| Crystal | Symmetry | Method | Longitudinal sound speed of a polycrystal [km/s] | Shear sound speed of a polycrystal [km/s] | Debye temperature from the elastic constants [K] | experimental value |
|---|---|---|---|---|---|---|
| Ca2Ni3O8 | C2/m | r2SCAN, from the elastic constants | 7.16 | 3.69 | 549 | - |
| ordered MgSe0.5S0.5 | P-4m2 | r2SCAN, from the elastic constants | 5.44 | 2.67 | 303 | - |
| AgNi2TeO6 | P1 | r2SCAN+U, from the elastic constants | 5.87 | 2.88 | 426 | - |
| WTe3O12 | R-3 | r2SCAN+rVV10, from the elastic constants | 6.21 | 4.15 | 571 | - |
| Ni34Zr3O40 | I4/mmm | r2SCAN+U, from the elastic constants | 6.91 | 3.83 | 594 | - |
| LiNd6O4(BO3)3F2 | C2/c | r2SCAN, from the elastic constants | 6.01 | 3.22 | 451 | - |
| rock-salt CaO | Fm-3m | r2SCAN+rVV10, from the elastic constants | 8.25 | 4.96 | 684 | longitudinal speed of sound 8.155 km/s (rock salt, 298 K, Hill average of single-crystal constants, ultrasonic pulse), transverse speed of sound 4.92 km/s (rock salt, 298 K, Hill average of single-crystal constants, ultrasonic pulse), Debye temperature 674.4 K (rock salt, single crystal, 298 K, from elastic constants, Hill average from single-crystal constants) |
| Hf(CN2)2 | Pbcn | r2SCAN, from the elastic constants | 4.70 | 2.29 | 281 | - |